Q: What does r²SCAN give for TiGaAl$_{2}$ in P4/mmm, no. 123?
A: The optical dielectric constant (real part, 633 nm) is 5.9 and the Im(ε) at 633 nm is 15.

Task: estimate the r²SCAN result for GaTa(PO4)2(SO4) in Cc.
Answer: calculated VBM–CBM gap 4.0 eV

Q: What does r2SCAN+rVV10 give for BaAg$_{2}$SnTe$_{3}$Se in P1, no. 1?
A: The electron band mass is 0.35 mₑ.

Q: What does r2SCAN+U shifted to the HSE06 gap give for Sr$_{2}$ZrVO$_{6}$ in P$\bar{1}$, no. 2?
A: The index of refraction at 36° to the b-axis for a wavelength of 589 nm is 2.16, the RI (λ = 589 nm, ⊥ ab plane) is 2.19 and the refractive index at 589 nm in a direction 37° from the a axis is 2.26.